Relaxed structures from a DFT study of the ligand transfer F* + Al(CH3)3 → CH3* + AlF(CH3)2, which hands CH3 to a top Y atom (originally bonded to 3 O and 3 F) on fluorinated bixbyite Y2O3(111), with 3.1 F per nm²

They can include metastable forms and reference structures, such as a clean host or a free molecule. Learned potentials proposed many of the starting structures, and made any amorphous part.

A slab (AlC3F12H9O66Y48), relaxed in r2SCAN+rVV10 with the first 43 atoms held:
139
Lattice="14.9658 0 0 -7.4829 12.9608 0 0 0 25" pbc="T T F"
F 4.047 0.017 6.001
F 12.923 3.493 6
F 5.474 9.456 6.006
F 0.049 6.609 6.212
F -1.782 9.61 6.212
F 1.732 9.696 6.212
O 3.622 6.319 6.573
O -3.82 6.661 6.574
O 0.197 12.935 6.573
O 10.936 0.109 6.799
O 9.258 3.16 6.781
O 2.113 3.43 6.799
O 5.593 3.358 6.781
O 7.597 6.435 6.781
O 9.4 9.412 6.8
Y -1.973 5.538 7.064
Y 3.67 8.479 7.064
Y -1.698 11.896 7.064
Y 3.773 2.04 7.223
Y 7.346 2.067 7.154
Y 11.31 2.242 7.223
Y 9.499 5.325 7.154
Y 5.602 5.561 7.154
Y 7.366 8.671 7.223
Y 0 8.637 7.348
Y 1.765 5.469 7.401
Y -3.626 8.694 7.401
Y 1.86 11.75 7.402
Y 0.272 2.369 7.498
Y -5.563 11.536 7.499
Y 5.291 12.004 7.497
O 1.866 0.789 7.745
O 13.347 1.215 7.743
O 7.237 10.947 7.746
O 5.519 0.789 8.097
O 11.52 4.381 8.097
O -0.263 4.499 8.07
O 5.409 7.783 8.095
O 3.713 10.479 8.072
O -3.451 10.934 8.072
O -1.658 7.551 8.281
O 1.77 7.746 8.28
O -0.112 10.617 8.281
O 7.593 2.309 9.304
O 5.71 5.229 9.297
O 9.169 5.399 9.303
O 11.036 1.944 9.467
O 3.65 2.424 9.454
O 7.761 8.582 9.46
O 2.038 5.147 9.612
O -4.037 8.617 9.617
O 2.001 12.15 9.626
O 0.251 2.146 9.713
O -5.751 11.668 9.716
O 5.493 12.102 9.72
Y 2.116 0.933 10.087
Y 13.102 1.366 10.081
Y 7.231 10.657 10.095
Y 5.63 1.338 10.183
Y 10.992 4.207 10.189
Y 5.828 7.407 10.187
Y 0.008 4.328 10.297
Y -3.739 10.791 10.297
Y 3.727 10.788 10.308
Y 7.486 4.313 10.351
Y 3.975 4.423 10.448
Y 9.146 1.22 10.483
Y 1.878 7.276 10.505
Y 9.332 7.304 10.457
Y -2.112 7.697 10.51
Y 0.249 10.947 10.522
O -0.241 6.491 10.882
O 1.967 9.499 10.886
O -1.735 9.926 10.89
O 4.021 0.012 10.98
O 12.945 3.482 10.988
O 5.48 9.461 10.99
O 7.201 0.077 11.179
O 11.312 6.212 11.173
O 3.936 6.675 11.158
O 5.789 3.223 11.37
O 9.284 3.385 11.388
O 7.385 6.326 11.375
O 13.206 0.879 12.31
O 1.643 1.098 12.317
O 7.61 10.982 12.325
O 0.278 4.15 12.521
O 3.445 4.246 12.536
O 9.447 7.842 12.547
O -4.039 10.642 12.515
O 3.748 11.117 12.536
O 9.545 0.81 12.601
O 1.643 7.412 12.815
O -1.846 7.836 12.84
O 0.242 10.701 12.852
Y -0.238 6.272 13.118
Y 2.169 9.569 13.148
Y -1.935 10.046 13.111
Y -1.741 3.183 13.193
Y 5.62 9.851 13.197
Y -3.895 12.901 13.181
Y -7.47 12.955 13.253
Y 3.654 6.385 13.393
Y -3.76 6.603 13.405
Y 0.042 12.954 13.4
Y 11.39 0.179 13.492
Y 9.369 3.068 13.538
Y 5.448 3.318 13.52
Y 7.627 6.569 13.526
Y 1.963 3.093 13.551
Y 9.179 9.707 13.551
O -2.088 5.212 13.808
O 4.04 8.519 13.781
O -1.966 12.18 13.755
O 7.356 2.213 13.877
O 9.391 5.276 13.888
O 5.704 5.48 13.88
O 3.799 1.96 14.048
O 11.377 2.319 14.033
O 7.283 8.675 14.053
F -0.053 2.031 14.388
F 5.758 11.907 14.388
F -5.702 11.987 14.395
F 1.982 5.169 14.586
F -3.976 8.668 14.582
F 2.187 11.996 14.703
H 0.447 9.145 15.122
H 2.112 8.718 15.625
C 1.249 9.362 15.846
H -0.903 12.157 15.914
Al 1.607 11.297 16.283
H 7.646 0.503 16.434
C -0.027 12.386 16.535
H 0.866 8.957 16.792
H 4.038 11.079 17.118
C 3.128 11.563 17.491
H -0.38 12.264 17.565
H 3.367 12.623 17.629
H 2.956 11.157 18.493

A slab (AlC3F12H9O66Y48), relaxed in r2SCAN+rVV10 with the first 43 atoms held:
139
Lattice="14.9658 0 0 -7.4829 12.9608 0 0 0 25" pbc="T T F"
F 4.047 0.017 6.001
F 12.923 3.493 6
F 5.474 9.456 6.006
F 0.049 6.609 6.212
F -1.782 9.61 6.212
F 1.732 9.696 6.212
O 3.622 6.319 6.573
O -3.82 6.661 6.574
O 0.197 12.935 6.573
O 10.936 0.109 6.799
O 9.258 3.16 6.781
O 2.113 3.43 6.799
O 5.593 3.358 6.781
O 7.597 6.435 6.781
O 9.4 9.412 6.8
Y -1.973 5.538 7.064
Y 3.67 8.479 7.064
Y -1.698 11.896 7.064
Y 3.773 2.04 7.223
Y 7.346 2.067 7.154
Y 11.31 2.242 7.223
Y 9.499 5.325 7.154
Y 5.602 5.561 7.154
Y 7.366 8.671 7.223
Y 0 8.637 7.348
Y 1.765 5.469 7.401
Y -3.626 8.694 7.401
Y 1.86 11.75 7.402
Y 0.272 2.369 7.498
Y -5.563 11.536 7.499
Y 5.291 12.004 7.497
O 1.866 0.789 7.745
O 13.347 1.215 7.743
O 7.237 10.947 7.746
O 5.519 0.789 8.097
O 11.52 4.381 8.097
O -0.263 4.499 8.07
O 5.409 7.783 8.095
O 3.713 10.479 8.072
O -3.451 10.934 8.072
O -1.658 7.551 8.281
O 1.77 7.746 8.28
O -0.112 10.617 8.281
O 7.593 2.309 9.304
O 5.711 5.229 9.297
O 9.17 5.4 9.304
O 11.036 1.944 9.467
O 3.65 2.425 9.454
O 7.761 8.582 9.46
O 2.038 5.147 9.612
O -4.036 8.616 9.618
O 2 12.15 9.626
O 0.25 2.146 9.713
O -5.751 11.668 9.716
O 5.493 12.102 9.72
Y 2.116 0.933 10.087
Y 13.102 1.366 10.08
Y 7.231 10.657 10.095
Y 5.63 1.339 10.183
Y 10.991 4.206 10.189
Y 5.829 7.407 10.186
Y 0.007 4.327 10.296
Y -3.739 10.791 10.297
Y 3.726 10.788 10.309
Y 7.487 4.313 10.351
Y 3.976 4.424 10.449
Y 9.145 1.22 10.484
Y 1.878 7.277 10.505
Y 9.333 7.304 10.458
Y -2.11 7.696 10.511
Y 0.247 10.947 10.523
O -0.239 6.49 10.882
O 1.967 9.5 10.886
O -1.736 9.925 10.891
O 4.022 0.013 10.98
O 12.944 3.482 10.988
O 5.48 9.461 10.991
O 7.2 0.076 11.179
O 11.313 6.211 11.174
O 3.938 6.675 11.159
O 5.789 3.224 11.37
O 9.283 3.385 11.388
O 7.386 6.327 11.375
O 13.204 0.878 12.311
O 1.643 1.098 12.317
O 7.611 10.982 12.325
O 0.277 4.147 12.519
O 3.445 4.247 12.537
O 9.449 7.842 12.55
O -4.041 10.645 12.513
O 3.749 11.117 12.535
O 9.544 0.809 12.601
O 1.645 7.414 12.813
O -1.842 7.833 12.839
O 0.239 10.701 12.851
Y -0.233 6.268 13.12
Y 2.167 9.571 13.147
Y -1.941 10.043 13.115
Y -1.742 3.182 13.193
Y 5.62 9.85 13.198
Y -3.895 12.902 13.181
Y -7.47 12.955 13.253
Y 3.655 6.388 13.392
Y -3.755 6.603 13.404
Y 0.041 12.951 13.4
Y 11.389 0.177 13.493
Y 1.962 3.093 13.55
Y 9.369 3.068 13.538
Y 5.448 3.318 13.521
Y 7.629 6.569 13.526
Y 9.179 9.709 13.549
O -2.086 5.211 13.81
O 4.039 8.52 13.783
O -1.968 12.178 13.758
O 7.355 2.212 13.877
O 9.393 5.276 13.888
O 5.704 5.481 13.881
O 3.798 1.961 14.048
O 11.377 2.318 14.036
O 7.284 8.675 14.052
F -0.054 2.03 14.388
F 5.758 11.906 14.387
F -5.702 11.988 14.396
F 1.966 5.175 14.579
F -3.96 8.681 14.574
F 2.178 11.986 14.691
H 0.432 9.131 15.123
H 2.101 8.703 15.611
C 1.241 9.35 15.838
H -0.899 12.155 15.928
Al 1.608 11.286 16.274
H 7.664 0.498 16.423
C -0.017 12.383 16.539
H 0.868 8.95 16.789
H 4.045 11.043 17.074
C 3.147 11.538 17.463
H -0.361 12.278 17.575
H 3.401 12.595 17.6
H 2.986 11.131 18.466

A slab (AlC3F12H9O66Y48), relaxed in r2SCAN+rVV10 with the first 43 atoms held:
139
Lattice="14.9658 0 0 -7.4829 12.9608 0 0 0 25" pbc="T T F"
F 4.047 0.017 6.001
F 12.923 3.493 6
F 5.474 9.456 6.006
F 0.049 6.609 6.212
F -1.782 9.61 6.212
F 1.732 9.696 6.212
O 3.622 6.319 6.573
O -3.82 6.661 6.574
O 0.197 12.935 6.573
O 10.936 0.109 6.799
O 9.258 3.16 6.781
O 2.113 3.43 6.799
O 5.593 3.358 6.781
O 7.597 6.435 6.781
O 9.4 9.412 6.8
Y -1.973 5.538 7.064
Y 3.67 8.479 7.064
Y -1.698 11.896 7.064
Y 3.773 2.04 7.223
Y 7.346 2.067 7.154
Y 11.31 2.242 7.223
Y 9.499 5.325 7.154
Y 5.602 5.561 7.154
Y 7.366 8.671 7.223
Y 0 8.637 7.348
Y 1.765 5.469 7.401
Y -3.626 8.694 7.401
Y 1.86 11.75 7.402
Y 0.272 2.369 7.498
Y -5.563 11.536 7.499
Y 5.291 12.004 7.497
O 1.866 0.789 7.745
O 13.347 1.215 7.743
O 7.237 10.947 7.746
O 5.519 0.789 8.097
O 11.52 4.381 8.097
O -0.263 4.499 8.07
O 5.409 7.783 8.095
O 3.713 10.479 8.072
O -3.451 10.934 8.072
O -1.658 7.551 8.281
O 1.77 7.746 8.28
O -0.112 10.617 8.281
O 7.575 2.316 9.304
O 5.688 5.227 9.303
O 9.157 5.397 9.297
O 11.037 1.944 9.46
O 3.651 2.427 9.468
O 7.76 8.583 9.454
O 2.04 5.148 9.625
O -4.043 8.618 9.612
O 1.999 12.144 9.618
O 0.253 2.147 9.721
O -5.747 11.666 9.714
O 5.499 12.103 9.715
Y 2.118 0.926 10.082
Y 13.098 1.365 10.094
Y 7.235 10.658 10.087
Y 5.632 1.334 10.19
Y 10.985 4.206 10.187
Y 5.829 7.412 10.182
Y -0.002 4.334 10.308
Y -3.736 10.786 10.297
Y 3.734 10.8 10.297
Y 7.476 4.317 10.351
Y 9.328 7.302 10.448
Y 9.143 1.223 10.458
Y 3.969 4.426 10.483
Y 1.875 7.268 10.523
Y -2.119 7.692 10.505
Y 0.239 10.936 10.511
O -0.238 6.502 10.886
O 1.982 9.497 10.89
O -1.74 9.919 10.882
O 4.028 0.005 10.989
O 12.939 3.48 10.99
O 5.484 9.468 10.98
O 7.207 0.053 11.173
O 11.296 6.209 11.159
O 3.951 6.682 11.178
O 5.774 3.225 11.388
O 9.27 3.397 11.375
O 7.381 6.332 11.369
O 13.191 0.874 12.324
O 1.643 1.079 12.311
O 7.613 10.984 12.318
O 9.551 0.853 12.549
O 0.273 4.15 12.535
O 9.44 7.85 12.537
O -4.027 10.642 12.521
O 3.756 11.134 12.513
O 3.413 4.287 12.601
O -1.883 7.826 12.814
O 0.225 10.636 12.84
O 1.666 7.396 12.851
Y -0.277 6.294 13.147
Y 2.187 9.612 13.112
Y -1.933 10.025 13.12
Y -1.76 3.164 13.196
Y 5.64 9.879 13.18
Y -3.854 12.873 13.193
Y 7.473 12.948 13.254
Y 3.716 6.444 13.398
Y -3.778 6.598 13.392
Y 0.115 12.909 13.405
Y 11.302 0.153 13.549
Y 1.945 3.004 13.492
Y 9.36 3.065 13.526
Y 5.457 3.308 13.538
Y 7.634 6.579 13.52
Y 9.182 9.71 13.551
O -2.124 5.198 13.78
O 4.05 8.57 13.756
O -1.925 12.158 13.811
O 7.358 2.185 13.89
O 9.378 5.277 13.88
O 5.723 5.48 13.876
O 3.804 1.944 14.036
O 7.284 8.687 14.048
O 11.356 2.311 14.051
F -0.049 2.017 14.388
F 5.751 11.901 14.396
F -5.696 11.987 14.389
F -3.987 8.661 14.581
F 2.015 12.056 14.577
F 1.812 5.067 14.7
H 0.214 8.001 15.118
H -0.989 6.772 15.621
C 0.001 7.198 15.842
H 3.507 7.657 15.912
Al 1.5 5.92 16.279
H 4.096 6.083 16.452
C 3.258 6.79 16.537
H -0.157 7.731 16.787
H 0.085 3.935 17.126
C 0.968 4.473 17.492
H 1.761 3.728 17.627
H 3.317 7.165 17.565
H 0.712 4.831 18.495

A slab (CF11H3O66Y48), relaxed in r2SCAN+rVV10 with the first 43 atoms held:
129
Lattice="14.9658 0 0 -7.4829 12.9608 0 0 0 25" pbc="T T F"
F 4.047 0.017 6.001
F 12.923 3.493 6
F 5.474 9.456 6.006
F 0.049 6.609 6.212
F -1.782 9.61 6.212
F 1.732 9.696 6.212
O 3.622 6.319 6.573
O -3.82 6.661 6.574
O 0.197 12.935 6.573
O 10.936 0.109 6.799
O 9.258 3.16 6.781
O 2.113 3.43 6.799
O 5.593 3.358 6.781
O 7.597 6.435 6.781
O 9.4 9.412 6.8
Y -1.973 5.538 7.064
Y 3.67 8.479 7.064
Y -1.698 11.896 7.064
Y 3.773 2.04 7.223
Y 7.346 2.067 7.154
Y 11.31 2.242 7.223
Y 9.499 5.325 7.154
Y 5.602 5.561 7.154
Y 7.366 8.671 7.223
Y 0 8.637 7.348
Y 1.765 5.469 7.401
Y -3.626 8.694 7.401
Y 1.86 11.75 7.402
Y 0.272 2.369 7.498
Y -5.563 11.536 7.499
Y 5.291 12.004 7.497
O 1.866 0.789 7.745
O 13.347 1.215 7.743
O 7.237 10.947 7.746
O 5.519 0.789 8.097
O 11.52 4.381 8.097
O -0.263 4.499 8.07
O 5.409 7.783 8.095
O 3.713 10.479 8.072
O -3.451 10.934 8.072
O -1.658 7.551 8.281
O 1.77 7.746 8.28
O -0.112 10.617 8.281
O 7.583 2.315 9.3
O 5.7 5.233 9.3
O 9.166 5.404 9.3
O 11.038 1.945 9.461
O 3.652 2.425 9.46
O 7.759 8.583 9.46
O 2.038 5.151 9.616
O -4.04 8.617 9.617
O 2 12.145 9.618
O 0.25 2.142 9.718
O -5.751 11.67 9.717
O 5.5 12.1 9.717
Y 2.118 0.933 10.094
Y 13.097 1.362 10.097
Y 7.235 10.658 10.096
Y 5.635 1.335 10.188
Y 10.99 4.206 10.188
Y 5.825 7.41 10.188
Y 0.004 4.321 10.297
Y 7.483 4.317 10.347
Y -3.741 10.795 10.297
Y 3.735 10.799 10.298
Y 9.146 1.223 10.46
Y 3.973 4.424 10.457
Y 1.874 7.28 10.51
Y 9.33 7.303 10.457
Y -2.114 7.695 10.51
Y 0.236 10.939 10.512
O -0.238 6.487 10.881
O 1.979 9.507 10.883
O -1.749 9.92 10.886
O 4.029 0.012 10.987
O 12.939 3.479 10.992
O 5.484 9.463 10.996
O 7.208 0.056 11.174
O 11.311 6.21 11.172
O 3.93 6.686 11.172
O 5.79 3.224 11.375
O 9.276 3.398 11.376
O 7.382 6.33 11.374
O 13.189 0.877 12.329
O 1.652 1.091 12.327
O 7.625 10.984 12.333
O 0.274 4.135 12.516
O 3.444 4.256 12.548
O 9.451 7.841 12.55
O -4.048 10.665 12.518
O 3.761 11.124 12.517
O 9.554 0.85 12.552
O 1.628 7.444 12.84
O -1.846 7.823 12.836
O 0.214 10.641 12.841
Y -0.238 6.254 13.111
Y 2.18 9.626 13.115
Y -1.955 10.034 13.118
Y -1.757 3.158 13.2
Y 5.621 9.854 13.202
Y -3.868 12.903 13.197
Y -7.472 12.956 13.255
Y 3.646 6.404 13.402
Y -3.755 6.594 13.4
Y 0.11 12.91 13.404
Y 11.311 0.15 13.547
Y 1.961 3.089 13.547
Y 9.363 3.063 13.526
Y 5.458 3.315 13.526
Y 7.627 6.569 13.525
Y 9.178 9.711 13.54
O -2.089 5.201 13.81
O 4.019 8.546 13.812
O -1.934 12.163 13.815
O 7.361 2.187 13.888
O 9.388 5.276 13.889
O 5.699 5.486 13.888
O 3.806 1.968 14.06
O 11.359 2.309 14.058
O 7.281 8.674 14.054
F -0.054 2.037 14.397
F 5.744 11.892 14.396
F 1.944 5.185 14.577
F -3.937 8.696 14.561
F 2.016 12.036 14.572
C -5.706 12.013 15.014
H -4.821 11.493 15.428
H -6.552 11.484 15.496
H 1.797 0.008 15.563

A slab (AlC3F12H9O66Y48), relaxed in r2SCAN+rVV10 with the first 43 atoms held:
139
Lattice="14.9658 0 0 -7.4829 12.9608 0 0 0 27.5" pbc="T T F"
F 4.047 0.017 6.001
F 12.923 3.493 6
F 5.474 9.456 6.006
F 0.049 6.609 6.212
F -1.782 9.61 6.212
F 1.732 9.696 6.212
O 3.622 6.319 6.573
O -3.82 6.661 6.574
O 0.197 12.935 6.573
O 10.936 0.109 6.799
O 9.258 3.16 6.781
O 2.113 3.43 6.799
O 5.593 3.358 6.781
O 7.597 6.435 6.781
O 9.4 9.412 6.8
Y -1.973 5.538 7.064
Y 3.67 8.479 7.064
Y -1.698 11.896 7.064
Y 3.773 2.04 7.223
Y 7.346 2.067 7.154
Y 11.31 2.242 7.223
Y 9.499 5.325 7.154
Y 5.602 5.561 7.154
Y 7.366 8.671 7.223
Y 0 8.637 7.348
Y 1.765 5.469 7.401
Y -3.626 8.694 7.401
Y 1.86 11.75 7.401
Y 0.272 2.369 7.498
Y -5.563 11.536 7.499
Y 5.291 12.004 7.497
O 1.866 0.789 7.745
O 13.347 1.215 7.743
O 7.237 10.947 7.746
O 5.519 0.789 8.097
O 11.52 4.381 8.097
O -0.263 4.499 8.07
O 5.409 7.783 8.095
O 3.713 10.479 8.072
O -3.451 10.934 8.072
O -1.658 7.551 8.281
O 1.77 7.746 8.28
O -0.112 10.617 8.281
O 7.593 2.309 9.304
O 5.71 5.229 9.297
O 9.169 5.399 9.303
O 11.036 1.944 9.467
O 3.65 2.424 9.454
O 7.761 8.582 9.46
O 2.038 5.147 9.612
O -4.037 8.617 9.617
O 2.001 12.15 9.626
O 0.251 2.146 9.713
O -5.751 11.668 9.716
O 5.493 12.102 9.72
Y 2.116 0.933 10.087
Y 13.102 1.366 10.081
Y 7.231 10.657 10.096
Y 5.63 1.338 10.183
Y 10.992 4.207 10.19
Y 5.828 7.407 10.187
Y 0.008 4.328 10.297
Y -3.739 10.791 10.297
Y 3.727 10.788 10.308
Y 7.486 4.313 10.351
Y 3.975 4.423 10.448
Y 9.146 1.22 10.484
Y 1.878 7.276 10.505
Y 9.332 7.303 10.457
Y -2.112 7.697 10.51
Y 0.249 10.948 10.522
O -0.241 6.491 10.882
O 1.967 9.499 10.886
O -1.734 9.926 10.89
O 4.021 0.012 10.98
O 12.945 3.482 10.988
O 5.48 9.461 10.991
O 7.201 0.077 11.179
O 11.312 6.212 11.173
O 3.936 6.675 11.158
O 5.789 3.223 11.369
O 9.284 3.384 11.388
O 7.385 6.327 11.375
O 13.206 0.879 12.31
O 1.643 1.098 12.317
O 7.61 10.982 12.325
O 0.278 4.15 12.521
O 3.445 4.246 12.535
O 9.447 7.842 12.547
O -4.039 10.642 12.515
O 3.748 11.117 12.535
O 9.544 0.809 12.601
O 1.643 7.412 12.815
O -1.846 7.836 12.84
O 0.242 10.702 12.852
Y -0.238 6.272 13.118
Y 2.169 9.569 13.147
Y -1.935 10.046 13.111
Y -1.741 3.183 13.193
Y 5.62 9.851 13.197
Y -3.896 12.901 13.181
Y -7.47 12.955 13.253
Y 3.654 6.385 13.393
Y -3.76 6.603 13.405
Y 0.041 12.954 13.4
Y 11.39 0.179 13.493
Y 9.369 3.068 13.538
Y 5.448 3.318 13.52
Y 7.627 6.569 13.526
Y 1.963 3.093 13.551
Y 9.179 9.707 13.551
O -2.088 5.212 13.808
O 4.04 8.519 13.781
O -1.967 12.18 13.754
O 7.356 2.213 13.876
O 9.391 5.276 13.888
O 5.703 5.48 13.88
O 3.799 1.96 14.048
O 11.377 2.32 14.033
O 7.283 8.675 14.053
F -0.053 2.031 14.388
F 5.758 11.907 14.388
F -5.702 11.987 14.395
F 1.982 5.169 14.586
F -3.976 8.668 14.583
F 2.189 11.995 14.704
H 0.444 9.144 15.12
H 2.109 8.716 15.624
C 1.246 9.361 15.845
H -0.903 12.158 15.913
Al 1.605 11.296 16.283
H 7.646 0.503 16.431
C -0.028 12.386 16.533
H 0.863 8.956 16.79
H 4.035 11.073 17.121
C 3.126 11.558 17.494
H -0.381 12.266 17.564
H 3.366 12.618 17.634
H 2.952 11.151 18.495

A slab (AlC3F12H9O66Y48), relaxed in r2SCAN+rVV10 with the first 43 atoms held:
139
Lattice="14.9658 0 0 -7.4829 12.9608 0 0 0 27.5" pbc="T T F"
F 4.047 0.017 6.001
F 12.923 3.493 6
F 5.474 9.456 6.006
F 0.049 6.609 6.212
F -1.782 9.61 6.212
F 1.732 9.696 6.212
O 3.622 6.319 6.573
O -3.82 6.661 6.574
O 0.197 12.935 6.573
O 10.936 0.109 6.799
O 9.258 3.16 6.781
O 2.113 3.43 6.799
O 5.593 3.358 6.781
O 7.597 6.435 6.781
O 9.4 9.412 6.8
Y -1.973 5.538 7.064
Y 3.67 8.479 7.064
Y -1.698 11.896 7.064
Y 3.773 2.04 7.223
Y 7.346 2.067 7.154
Y 11.31 2.242 7.223
Y 9.499 5.325 7.154
Y 5.602 5.561 7.154
Y 7.366 8.671 7.223
Y 0 8.637 7.348
Y 1.765 5.469 7.401
Y -3.626 8.694 7.401
Y 1.86 11.75 7.401
Y 0.272 2.369 7.498
Y -5.563 11.536 7.499
Y 5.291 12.004 7.497
O 1.866 0.789 7.745
O 13.347 1.215 7.743
O 7.237 10.947 7.746
O 5.519 0.789 8.097
O 11.52 4.381 8.097
O -0.263 4.499 8.07
O 5.409 7.783 8.095
O 3.713 10.479 8.072
O -3.451 10.934 8.072
O -1.658 7.551 8.281
O 1.77 7.746 8.28
O -0.112 10.617 8.281
O 7.593 2.309 9.304
O 5.711 5.229 9.297
O 9.17 5.4 9.304
O 11.036 1.944 9.467
O 3.65 2.425 9.454
O 7.761 8.582 9.46
O 2.038 5.147 9.612
O -4.036 8.616 9.618
O 2 12.15 9.626
O 0.25 2.146 9.713
O -5.751 11.668 9.716
O 5.493 12.102 9.72
Y 2.116 0.933 10.087
Y 13.102 1.366 10.08
Y 7.231 10.657 10.095
Y 5.63 1.339 10.183
Y 10.991 4.206 10.189
Y 5.829 7.407 10.186
Y 0.007 4.327 10.296
Y -3.739 10.791 10.297
Y 3.726 10.788 10.309
Y 7.487 4.313 10.351
Y 3.976 4.424 10.449
Y 9.145 1.22 10.484
Y 1.878 7.277 10.505
Y 9.333 7.304 10.459
Y -2.11 7.696 10.511
Y 0.247 10.947 10.523
O -0.239 6.49 10.882
O 1.967 9.5 10.886
O -1.736 9.925 10.891
O 4.022 0.013 10.98
O 12.944 3.482 10.988
O 5.48 9.461 10.991
O 7.2 0.076 11.179
O 11.313 6.211 11.174
O 3.938 6.675 11.159
O 5.79 3.224 11.37
O 9.284 3.385 11.388
O 7.386 6.327 11.375
O 13.204 0.878 12.311
O 1.643 1.098 12.317
O 7.611 10.982 12.325
O 0.277 4.147 12.519
O 3.445 4.247 12.537
O 9.449 7.842 12.55
O -4.041 10.645 12.513
O 3.749 11.117 12.535
O 9.544 0.809 12.601
O 1.645 7.414 12.813
O -1.842 7.833 12.839
O 0.239 10.701 12.852
Y -0.233 6.268 13.12
Y 2.167 9.571 13.147
Y -1.941 10.042 13.115
Y -1.742 3.182 13.192
Y 5.62 9.85 13.198
Y -3.895 12.902 13.181
Y -7.47 12.955 13.253
Y 3.655 6.388 13.392
Y -3.755 6.603 13.404
Y 0.04 12.951 13.4
Y 11.389 0.177 13.493
Y 1.961 3.093 13.549
Y 9.369 3.068 13.538
Y 5.448 3.318 13.521
Y 7.629 6.569 13.526
Y 9.179 9.709 13.549
O -2.086 5.211 13.81
O 4.039 8.52 13.783
O -1.968 12.178 13.758
O 7.355 2.212 13.877
O 9.393 5.276 13.888
O 5.704 5.481 13.881
O 3.798 1.961 14.048
O 11.377 2.318 14.036
O 7.284 8.675 14.052
F -0.054 2.03 14.388
F 5.758 11.906 14.387
F -5.702 11.988 14.396
F 1.966 5.175 14.578
F -3.96 8.681 14.574
F 2.179 11.985 14.692
H 0.432 9.13 15.123
H 2.102 8.702 15.611
C 1.242 9.349 15.838
H -0.899 12.155 15.928
Al 1.608 11.285 16.274
H 7.664 0.497 16.425
C -0.017 12.382 16.539
H 0.869 8.949 16.789
H 4.044 11.042 17.077
C 3.146 11.537 17.465
H -0.362 12.276 17.574
H 3.4 12.594 17.603
H 2.983 11.129 18.467

A slab (AlC3F12H9O66Y48), relaxed in r2SCAN+rVV10 with the first 43 atoms held:
139
Lattice="14.9658 0 0 -7.4829 12.9608 0 0 0 27.5" pbc="T T F"
F 4.047 0.017 6.001
F 12.923 3.493 6
F 5.474 9.456 6.006
F 0.049 6.609 6.212
F -1.782 9.61 6.212
F 1.732 9.696 6.212
O 3.622 6.319 6.573
O -3.82 6.661 6.574
O 0.197 12.935 6.573
O 10.936 0.109 6.799
O 9.258 3.16 6.781
O 2.113 3.43 6.799
O 5.593 3.358 6.781
O 7.597 6.435 6.781
O 9.4 9.412 6.8
Y -1.973 5.538 7.064
Y 3.67 8.479 7.064
Y -1.698 11.896 7.064
Y 3.773 2.04 7.223
Y 7.346 2.067 7.154
Y 11.31 2.242 7.223
Y 9.499 5.325 7.154
Y 5.602 5.561 7.154
Y 7.366 8.671 7.223
Y 0 8.637 7.348
Y 1.765 5.469 7.401
Y -3.626 8.694 7.401
Y 1.86 11.75 7.401
Y 0.272 2.369 7.498
Y -5.563 11.536 7.499
Y 5.291 12.004 7.497
O 1.866 0.789 7.745
O 13.347 1.215 7.743
O 7.237 10.947 7.746
O 5.519 0.789 8.097
O 11.52 4.381 8.097
O -0.263 4.499 8.07
O 5.409 7.783 8.095
O 3.713 10.479 8.072
O -3.451 10.934 8.072
O -1.658 7.551 8.281
O 1.77 7.746 8.28
O -0.112 10.617 8.281
O 7.575 2.316 9.304
O 5.688 5.227 9.304
O 9.157 5.397 9.297
O 11.036 1.944 9.46
O 3.651 2.427 9.468
O 7.76 8.583 9.454
O 2.041 5.148 9.625
O -4.043 8.617 9.612
O 1.999 12.144 9.618
O 0.253 2.147 9.72
O -5.747 11.666 9.714
O 5.499 12.102 9.715
Y 2.118 0.926 10.081
Y 13.098 1.365 10.094
Y 7.235 10.658 10.087
Y 5.632 1.334 10.19
Y 10.985 4.205 10.187
Y 5.829 7.412 10.182
Y -0.003 4.335 10.307
Y -3.737 10.785 10.297
Y 3.734 10.799 10.297
Y 7.476 4.317 10.351
Y 9.328 7.302 10.448
Y 9.143 1.223 10.458
Y 3.969 4.426 10.484
Y 1.875 7.267 10.522
Y -2.118 7.691 10.505
Y 0.24 10.936 10.511
O -0.238 6.502 10.885
O 1.982 9.496 10.89
O -1.74 9.919 10.883
O 4.029 0.004 10.988
O 12.938 3.48 10.99
O 5.485 9.468 10.98
O 7.208 0.054 11.174
O 11.297 6.209 11.159
O 3.951 6.682 11.178
O 5.774 3.225 11.388
O 9.27 3.397 11.375
O 7.382 6.332 11.369
O 13.19 0.874 12.324
O 1.644 1.078 12.311
O 7.614 10.984 12.318
O 9.552 0.853 12.549
O 0.272 4.151 12.534
O 9.44 7.849 12.537
O -4.027 10.641 12.521
O 3.756 11.133 12.514
O 3.412 4.288 12.601
O -1.883 7.825 12.814
O 0.226 10.636 12.839
O 1.667 7.394 12.852
Y -0.277 6.293 13.147
Y 2.186 9.611 13.112
Y -1.933 10.025 13.12
Y -1.76 3.164 13.196
Y 5.64 9.879 13.18
Y -3.854 12.872 13.193
Y 7.473 12.947 13.253
Y 3.717 6.444 13.398
Y -3.777 6.598 13.392
Y 0.116 12.909 13.405
Y 1.944 3.003 13.491
Y 9.36 3.065 13.526
Y 5.458 3.309 13.538
Y 7.634 6.579 13.52
Y 11.302 0.153 13.55
Y 9.183 9.71 13.551
O -2.123 5.198 13.78
O 4.05 8.57 13.756
O -1.924 12.158 13.809
O 7.358 2.185 13.889
O 9.379 5.277 13.88
O 5.724 5.48 13.877
O 3.805 1.944 14.032
O 7.284 8.686 14.048
O 11.356 2.311 14.052
F -0.048 2.017 14.388
F 5.751 11.9 14.396
F -5.695 11.986 14.388
F -3.987 8.661 14.582
F 2.015 12.056 14.579
F 1.804 5.057 14.707
H 0.221 8.005 15.108
H -0.989 6.787 15.62
C 0.004 7.207 15.837
H 3.509 7.649 15.907
Al 1.494 5.922 16.281
H 4.092 6.074 16.45
C 3.257 6.784 16.534
H -0.149 7.747 16.78
H 0.072 3.945 17.135
C 0.947 4.491 17.507
H 3.318 7.162 17.561
H 1.739 3.751 17.666
H 0.674 4.864 18.499
